[r²SCAN] orthorhombic MoRb2O2F4 [Ama2, no. 40]: me* along a = 10 m_e, conduction-band effective mass along c = 18 m_e